Simulation summary

| Crystal | Symmetry | System | Method | Remark | Result |
|---|---|---|---|---|---|
| α-aluminium oxide | - | Ga_{Al}-Zn_{Al} complex, charge 0, spin 1/2, about C1 symmetry, nucleus: Al with 6 O at 1.83 to 1.98 Å, 1.88 Å from the atom with the most spin | DFT-HSE06 | HSE06, which gave the structure, may spread the hole too far | quadrupole coupling constant CQ(²⁷Al) -2.39 MHz; ηQ 0.32; Voronoi atomic spin population ρ -0.006 electrons; integrated s spin density inside the atomic PAW sphere -0.002 electrons; p-orbital spin population in the atom's PAW sphere -0.004 electrons; integrated d spin density inside the atomic PAW sphere -0.001 electrons |
| wurtzite AlN | P63mc | Hf on Al's site next to Li on Al's site, charge +1, spin 1, about Cs symmetry, nucleus: Al with 4 N at 1.87 to 1.89 Å, 1.89 Å from the atom with the most spin, mean of 2 alike, the higher in isotropic coupling's size of 2 such | PBEsol on HSE06 geometries | - | quadrupole coupling constant CQ(²⁷Al) 3.12 MHz; Voronoi atomic spin population ρ 0.000 electrons |